Calculated properties

Ag3CuIn (space group Pnma), (100) slab, 10.5 Å thick film by GGA-PBEsol → surface energy 1.20 J/m²